MACE-MPA-0 (machine-learned potential) predicts that Zn3Y2O6 in R3m has a frequency of the lowest Γ-point optical mode (negative values denote imaginary frequencies) of 55.71 cm-1. rMS-RPBEl predicts that Yb₂AgAuIn₄ in Amm2, orthorhombic (+1.5% strain applied along the [010] axis) (remark: doubtful) has a DOS within ~0.2 eV of E_F of 0.325 states/eV per atom. LAK gives TiTa₄Re₅ in P4/mmm, tetragonal a calculated VBM–CBM gap of 0.00 eV. PET-OMAD-S (machine-learned potential) predicts that Be₂SSe in I4̄2d, tetragonal (-2% equibiaxial strain in (100)) has a ΔE vs. the undeformed cell of 5.777 meV atom⁻¹ and a ⟨σ_∥⟩ (tension positive) of -3.117 GPa. HSE06+D3(BJ) predicts that Sn₃S₂Se₂Te₂ in P3m1, trigonal (at the lattice parameters of Pt₃S₂Se₂Te₂) has a DOS within ~0.2 eV of E_F of 0.134 states/eV per atom. DFT (PBEsol) predicts that α-quartz SiO₂ in P3₂21, trigonal (under +3.6% shear between [112̄0] and [0001]) has a median of the optical transition energies of 12.79 eV, a ΔE vs. the undeformed cell of 2.743 meV atom⁻¹ and a σ_shear of 1.874 GPa. WC predicts that CsK₅P₂ in P3m1, trigonal has a calculated VBM–CBM gap of 0.15 eV. PET-OMAD-S (machine-learned potential) gives V₂Pt₃ in I4/mmm, tetragonal a V/N of 14.0 Å^3/atom. PET-OMat-S (machine-learned potential) gives Al₃NiPt in P3m1, trigonal a K_0 of 140 GPa. optB88-vdW gives TiSnTaS6 in P3m1 (on the lattice of TiSnTaSe6) a calculated VBM–CBM gap of 0.00 eV. DFT-LDA gives NbIrPb in F4̄3m, cubic a ΔE_f of -0.17 eV atom⁻¹. r2SCAN+rVV10 predicts that PtNi₃O₆ in R3, rhombohedral (remark: not the ground state) has a ΔE_f of -1.01 eV atom⁻¹.